Simulation summary

* Ga2Ge2Te (space group I41/amd): r²SCAN magnetic moment 0.00 Bohr magnetons per atom
* La11CoNiSb10Te (space group P1), (110) surface plane: r²SCAN specific surface energy 0.79 J/m2